Computed values

formula & space group & case & method & remark & result \\
\hline
amorphous InGaZnO4 of low density (4.75 g/cm³) & - & H atom (of a hydroxyl; nearest O at 0.972 and 2.34 Å; its O has In at 2.20 Å (which has 4 O), In at 2.25 Å (5 O), In at 2.34 Å (6 O)) at interstitial H (charge +1; as a hydroxyl; nearest metals In at 2.5 Å, In at 2.6 Å, In at 2.7 Å, Zn at 2.9 Å and Ga at 3.2 Å) & HSE06 on r²SCAN geometries & such values missed their lab check, which had only other elements; a learned potential made the glass & nuclear quadrupole coupling constant C_Q of ²H 0.285 MHz; asymmetry η$_{Q}$ of the quadrupole coupling tensor 0.01 \\
HfCl$_{4}$/C54-TiSi$_{2}$(001), clean surface & - & non-dissociative adsorption, θ = 0.64 nm⁻² & rev-vdW-DF2 & not checked against measurements; may include a relaxation of the slab itself; partly dissociated, with a bond stretched by over 18%; the thin slab distorts; the surface is metastable, as it has a lower form & binding energy to the surface (negative if bound) -3.35 eV \\
Al substituting for Cu at the metastable form of the coincidence interface of Al-terminated θ-CuAl2(001) with Ta-terminated WC-type TaN(0001) & - & substituting on the most open Cu site, one antisite atom per 1.08 nm², matched at 3:15 surface cells, rotated by 15°, TaN strained by 0.1% and -3.7% & r²SCAN & not checked against measurements; an idealized interface, with no sites tried inside the TaN; the clean interface may be only metastable & E$_{seg}$ relative to a substitutional site in bulk CuAl$_{2}$ (negative if bound) -1.08 eV \\
bixbyite indium oxide & - & N dopant on an O site neighboring a Si dopant on an In site, charge +3, spin 1/2, on the In site with 6 O at a mean 2.19 Å, about C1 symmetry, nucleus: In with 6 O at 2.11 to 2.35 Å, 3.22 Å from the atom with the most spin & PBEsol on HSE06 geometries & - & e²Qq/h of ¹¹⁵In 227 MHz; Voronoi spin population of the atom 0.008 electrons \\
bare CoSi2(111), ending in a Si-Co-Si trilayer & - & surface Co atom (bonded to 7 Si, and to I of the adsorbate; 0.4 Å below the adsorbate-free surface's top heavy atom) beside intact adsorbed SiH2I2, coverage 0.91 per nm² & r²SCAN ΔSCF on r²SCAN+rVV10 geometries & its lab check passed, but had no case like this; its calibration, in a metal, may not carry over; at best metastable, as a reacted form is lower & Co 2p3/2 binding energy (referenced to the Fermi level, calibrated to one measured line) 778.20 eV \\
a-GaZnO (Ga:Zn = 1:5) & - & Ga atom (neighbours O at 1.82, 1.84 and 1.84 Å; nearest metal Zn at 2.88 Å; 1.71 Å from the defect) with the most spin in its sphere at an O vacancy (charge +1; the missing O was bonded to 1 Ga and 3 Zn; nearest metals Ga at 1.7 Å, Zn at 1.9 Å, Zn at 2.2 Å, Zn at 2.7 Å and Zn at 3.3 Å) & r²SCAN & a learned potential made the glass; the structure isn't a minimum in HSE06; this form is never the stable one in HSE06 & s-projected atomic spin population (PAW sphere) 0.025 electrons; p-orbital spin population in the atom's PAW sphere 0.056 electrons; on-site d spin population (PAW sphere) 0.017 electrons \\
monoclinic hafnium oxide & - & W interstitial, charge -3, spin 1/2, about C1 symmetry, nucleus: W with 4 O at 2.09 to 2.23 Å and 6 Hf at 2.57 to 2.75 Å, part of the defect and with the most spin & HSE & transition-metal guests' couplings missed their lab check; this charge is never the stable one; much of the isotropic part may be the PAW potential's error; the PAW potential made test molecules' isotropic parts too large; the orbital term is left out, and may be large; the isotropic part lacks core polarization; in a test radical the isotropic part was over 25% off the all-electron value & principal ¹⁸³W hyperfine coupling constant (smallest in magnitude) 330 MHz; intermediate-magnitude principal value of A(¹⁸³W) 352 MHz; largest-magnitude ¹⁸³W HFC principal component 413 MHz \\
amorphous mixed oxide of indium, gallium and zinc in the atomic proportions 1:1:2 & - & O atom (bonded to 1 In and 3 Zn; 2.97 Å from the defect) at an O vacancy (charge 0; the missing O was bonded to 2 In and 2 Zn; nearest metals Zn at 1.7 Å, In at 1.8 Å, In at 2.5 Å, Zn at 2.6 Å and Zn at 3.5 Å) & LAK on r²SCAN geometries & such values missed their lab check; a learned potential made the glass & C_Q(¹⁷O) -3.17 MHz \\
HfRh$_{3}$ & Pm$\bar{3}$m & Fuchs–Sondheimer p = 0, no grain-boundary scattering, averaged over orientations & PBEsol + a Boltzmann size-effect model & not checked against measurements; its bulk resistivity comes from a calculation that missed its lab check & resistivity of a 5 nm wide square wire at 295 K 25.8 μΩ-cm; resistivity of a 10 nm wide square wire at 295 K 18.4 μΩ-cm; resistivity of a 20 nm wide square wire at 295 K 14.7 μΩ-cm; resistivity of a 50 nm wide square wire at 295 K 12.4 μΩ-cm \\
amorphous Si3N4 with 4.3 NH2 and 4.3 NH per nm² & - & reaction [C2H3O2]* + MoF6 → F* + [C2H3O2]MoF5 at a full inhibitor layer of acetic acid (bound by AcOH + NH2* → C2H3O2* + NH3; 4.3 per nm²), 1.16 nm² cell, gas at 10 Pa & transition-state theory on optB88-vdW//r²SCAN+rVV10 & not checked against measurements; from a constrained structure, not a true saddle; its edge-sharing tetrahedra may be unusually reactive; one patch of a glass that a learned potential made; the slab has a lower form; with estimated vibrations & log10 of net reaction events per site per second at 250 °C, disregarding competing reactions -6.1; log10 of net reaction events per site per second at 400 °C, disregarding competing reactions -4.8; log10 of net reaction events per site per second at 550 °C, disregarding competing reactions -3.9 \\
amorphous Al2O3 with 7.2 OH per nm² & - & reaction SiMe2(tBu)(NMe2) → SiMe2(tBu)* + NMe2* (SiMe2(tBu)(NMe2) = (tert-butyl)(dimethylamino)dimethylsilane), 1.11 nm² cell, gas at 10 Pa & transition-state theory on r²SCAN+rVV10 & this method missed its lab check on sticking probabilities; a lower path may exist; one patch of a glass that a learned potential made; other bonds change too; the slab has a lower form; with estimated vibrations & log10 of net reaction events per site per second at 150 °C, disregarding competing reactions -18.0; log10 of net reaction events per site per second at 250 °C, disregarding competing reactions -15.3; log10 of net reaction events per site per second at 350 °C, disregarding competing reactions -13.5; log10 of net reaction events per site per second at 450 °C, disregarding competing reactions -12.2 \\
gas-phase dissociative electron attachment e⁻ + Zr(CH2Ph)Cl3 → Zr(CH2Ph)Cl2⁻ (rearranged) + Cl & - & - & B2GP-PLYP-D3(BJ)//ωB97X-D3(BJ) & not checked against measurements & thermodynamic energy threshold E$_{thr}$ at 0 K 2.88 eV \\
amorphous TiO$_{2}$ surface with an OH density of 4.1 nm⁻² & - & tetrakis(dimethylamido)titanium adsorbed on a full inhibitor layer of acetic acid (bound by AcOH + OH* → C2H3O2* + H2O; 4.1 per nm²), less one molecule per cell,, simulation cell cross-section 1.46 nm² & transition-state theory on r²SCAN+rVV10 & not checked against measurements; one patch of a glass that a learned potential made; with estimated vibrations & Arrhenius parameter E$_{a}$ of molecular desorption at 250 °C 0.71 eV; log10(A$_{des}$ / s⁻¹) for molecular desorption at 250 °C 18.8; log10 k$_{des}$ (k$_{des}$ in s⁻¹) for desorption of the intact molecule at 150 °C 10.4; log10 k$_{des}$ (k$_{des}$ in s⁻¹) for desorption of the intact molecule at 250 °C 12.0 \\
orthorhombic (Pca2_1) Hf$_{0.5}$Zr$_{0.5}$O$_{2}$(001) ferroelectric capacitor with N-terminated WN(0001) electrodes at zero bias & - & 8 cation planes thick, ordered alloy, NiAs-type WN strained to fit the film, abrupt single-domain model, polarization counted from cubic fluorite, at the interface that the polarization points toward & r²SCAN+rVV10 & not checked against measurements; the electrode is strained by up to 7.2%; the relaxation didn't fully converge; an electrode reconstructed; the film reconstructed here & area-normalised count of contacts from film zirconium to electrode nitrogen 7.6 per nm²; shortest Zr(film)–N(electrode) distance 2.19 Å; average Zr(film)–N(electrode) contact distance 2.35 Å; area-normalised count of contacts from film zirconium to electrode tungsten 11.4 per nm²; shortest Zr(film)–W(electrode) distance 3.01 Å; average Zr(film)–W(electrode) contact distance 3.40 Å \\
molybdenum & Im$\bar{3}$m & freestanding 2.9 nm thick membrane with (110) surface orientation, made, 13 ML, T = 300 K, I ∥ [1$\bar{1}$$\bar{1}$] & PBEsol on rescaled r²SCAN geometries & not checked against measurements & conductance per unit width in the ballistic limit 49.2 G₀/nm; ballistic conductance normalised to cross-sectional area 1.33 ×10¹⁵ S/m²; ballistic conductance per unit area relative to bulk 1.03; relative conductivity σ/σ$_{bulk}$ (constant-τ approximation, same τ for both) 0.896 \\
amorphous SiO$_{2}$ surface with an OH density of 4.1 nm⁻² & - & reaction O-H* + GeH4 → O-GeH3* + H2, surface cell area 1.45 nm², p = 10 Pa & transition-state theory on r²SCAN+rVV10 & this method missed its lab check on sticking probabilities; one patch of a glass that a learned potential made; the slab has a lower form & common logarithm of the rate coefficient for the reverse process (per second) at 250 °C -5.9; log10 of the reaction probability per impingement at T = 250 °C -16.9 \\
clean (110) surface of RuAl & - & N atom (in C4H11NSi; bonded to 2 C and Si, and to Al of the surface) of reacted SiH3(NEt2) (split into C4H11NSi (on Al and Ru) and 2 × H (on Ru)), surface concentration Γ = 1.00 nm⁻² & r²SCAN on r²SCAN+rVV10 geometries & other products may be lower & initial-state Bader charge of N (no core hole) -1.57 e; Bader charge on N in the core-hole state, including the charge of the hole -1.36 e; screening electrons gained by the adsorbate with the core hole (Bader count, which overstates charge transfer) 0.69 \\
surface reaction CH$_{3}$N(CH$_{3}$)CHCHN(CH$_{3}$)CH$_{3}$(ads) + O(ads) → CH$_{3}$N(CH$_{3}$)CHCN(CH$_{3}$)CH$_{3}$(ads) + OH(ads) on Co(0001) & - & - & r²SCAN+rVV10//rev-vdW-DF2 & not checked against measurements & reaction energy relative to isolated adsorbed species, without coadsorbate interactions -0.20 eV \\
SiC adsorbed on θ-CuAl$_{2}$(001) with Al termination & - & - & RPBE//rev-vdW-DF2 & the same calculation in rev-vdW-DF2 missed its lab check & E$_{f}$ [CH$_{4}$(g)/SiH$_{4}$(g)/H$_{2}$(g) reference] 2.28 eV \\
gas-phase silylation Ru(acac)2(CO)2 + Si2H6 → Ru(SiH3)(acac)(CO)2 + SiH3OC(CH3)(CHC(CH3)(O)) & - & acac: acetylacetonate & ωB97X-D3(BJ) & - & Δ‡S at 298 K and 1 bar (singlet PES, referenced to separated reactants) -190.3 J/(mol K); zero-point energy of the singlet transition state relative to the separated reactants 9.0 kJ/mol \\
substrate-free film of 5 cation layers cut parallel to (100) from crystalline GeO$_{2}$ of the α-PbO$_{2}$ structure type (Pbcn) & - & clean slab, indexed to a 4.3 × 5.3 × 4.8 Å bulk cell & r²SCAN+rVV10 & not checked against measurements & ECN of cation layer 1 from each surface, averaged over the two sides 4.8; ECN of cation layer 2 from each surface, averaged over the two sides 5.9; ECN of cation layer 3 from each surface, averaged over the two sides 6.0 \\
bare cobalt(0001) versus amorphous SiO$_{2}$, OH coverage 4.1 nm⁻² & - & initial uptake of HfCl4 after the inhibitor butanal (100 Pa; a full layer wherever it stays), under 10 Pa of precursor & transition-state theory on rev-vdW-DF2//r²SCAN+rVV10 (no better than guessing on published processes) & this method missed its lab check on sticking probabilities; first steps on ideal surfaces, not a film's selectivity; one patch of a glass that a learned potential made; the limits are for a further step that takes 1 s or no time; the slab has a lower form; this approach missed its lab check on selectivity; uptake on Co(0001) is rough & minimum log10 ratio of the uptake rate on Co(0001) to that on SiO$_{2}$ at 150 °C -42.1; minimum log10 ratio of the uptake rate on Co(0001) to that on SiO$_{2}$ at 250 °C -37.0; minimum log10 ratio of the uptake rate on Co(0001) to that on SiO$_{2}$ at 350 °C -33.3; upper limit of the log10 uptake-rate ratio Co(0001)/SiO$_{2}$ at 150 °C -37.6; upper limit of the log10 uptake-rate ratio Co(0001)/SiO$_{2}$ at 250 °C -30.9; upper limit of the log10 uptake-rate ratio Co(0001)/SiO$_{2}$ at 350 °C -26.0 \\
Cu2O(100) with 5.6 bridging OH per nm² (a model of copper's native oxide) & - & reaction O-H* + Ru(tmm)(CO)3 → O-Ru(CO)3(tmm·H)* (Ru(tmm)(CO)3 = tricarbonyl(trimethylenemethane)ruthenium), 1.43 nm² cell & r²SCAN+rVV10 & this method missed its lab check on barriers & E$_{a}$ from the adsorbed state 0.91 eV; transition-state energy relative to the separated reactants 0.19 eV \\
4H-SiC & P63mc & Mg on Si's site next to interstitial O, 4H polytype, charge -2, C1 symmetry, local vibrational mode: the 2nd highest of 2 found about its light atoms, mostly of atoms other than the defect's O & PBEsol at r²SCAN's lattice & - & harmonic vibrational frequency 1068 cm⁻¹ \\
P at the hcp Ru (21$\bar{3}$1) twin grain boundary & - & lowest-energy interstitial site, one solute atom per 0.93 nm² & r²SCAN & this method missed its lab check & segregation energy ΔE$_{seg}$ from a bulk Ru substitutional site (negative if bound) -2.00 eV \\
breaking of the Sn-O bond in a cluster model of SnO$_{2}$, Sn(OH)$_{3}$-OSn(OH)$_{3}$, on reaction with HF$_{2}$⁻ in the aqueous phase & - & 1 further explicit water, etchant at 1 mol/L, a path on which the metal first binds the new group & ωB97M-V/SMD//B3LYP-D4 & this method missed its lab check; the metal has fewer neighbors than in many solids, so may react far more easily than its film; the metal may hold too few waters; with so few waters the separated reactants lie too high, so the etchant seems too reactive; ωB97M-V's barriers on metals are below measured ones; forms with a further bridge, which can be much lower, were left out & Gibbs free energy barrier at 25 °C (largest rise from the reactants or any preceding minimum) 45.1 kJ/mol; per-bond log10 TST rate (rate in s⁻¹) for 1 M etchant at T = 25 °C 4.9 \\
the sublimation Ga2(NiPr2)2H4(s) → Ga2(NiPr2)2H4(g) & - & molecular crystal, space group C2/c, 2 formula units per primitive cell, hypothetical packing copied from the Al analogue & r²SCAN-D4//rev-vdW-DF2 & the same calculation in rev-vdW-DF2 missed its lab check on differences between like compounds & magnitude of the static lattice energy (vibrations neglected) 107.3 kJ/mol; molar enthalpy of sublimation at T = 298 K 104.1 kJ/mol; D4 dispersion contribution to the static sublimation energy 71.4 kJ/mol \\
the gas-phase dissociative electron attachment e⁻ + CHBr → CH + Br⁻ & - & - & r²SCAN-D4//ωB97X-D3(BJ) & not checked against measurements; a ground state's spin is unsure & thermodynamic energy threshold E$_{thr}$ at 0 K 0.34 eV \\
solution-phase equilibrium C$_{2}$H$_{8}$N$_{2}$ + [Pt(H$_{2}$O)$_{4}$]²⁺ ⇌ [Pt(C$_{2}$H$_{8}$N$_{2}$)(H$_{2}$O)$_{2}$]²⁺ + 2 H$_{2}$O (solvent: water) & - & ligand, in any protonation state: ethylenediamine & PBE0-D3(BJ)/SMD//B3LYP-D4 with no outer waters & the same calculation in ωB97M-V/SMD missed its lab check; the method's mean absolute error on like measurements is 8.8 log units & log10 of the stability constant at 25 °C 38.2 \\
Pt2Ga3 & P-3m1 & r2SCAN structure & PBEsol + Boltzmann transport with a constant mean free path & the same calculation in r2SCAN missed its lab check & weak-field ordinary Hall coefficient at 295 K with the magnetic field along the a axis 8.32 ×10⁻¹⁰ m³/C; ordinary part of the weak-field Hall coefficient at 295 K for H//c (R$_{H}$ < 0 if electron-like) 4.06 ×10⁻¹⁰ m³/C; directional mean of the ordinary Hall coefficient for ω$_{cτ}$ ≪ 1 at 295 K (R$_{H}$ < 0 for electrons) 6.90 ×10⁻¹⁰ m³/C \\
isolated Ca⁰–Os⁰ atom pair & - & lowest state found, E(AB) − E(A) − E(B) & scalar-relativistic ωB97M-V & not checked against measurements & interaction energy at a separation of 0.3 Å 8651.5 eV; interaction energy at a separation of 0.35 Å 5790.1 eV; interaction energy at a separation of 0.4 Å 3980.4 eV; interaction energy at a separation of 0.45 Å 2793.6 eV; interaction energy at a separation of 0.5 Å 2009.9 eV; interaction energy at a separation of 0.6 Å 1111.6 eV \\
gas-phase reaction [ZnMe(OH)]2 → 2 ZnMe(OH) & - & - & r²SCAN-D4//PBE0-D3(BJ) & not checked against measurements & ΔH$_{diss}$ at 298 K 137.1 kJ/mol \\